First-principles data

With DFT-r2SCAN, we obtain for the (0 0 1) facet of double perovskite MoMgSr₂O₆ [I4/m, tetragonal] (top layer MgMoO₄, then Sr₂O₂, from the bulk band edges) an electron affinity of 3.80 eV.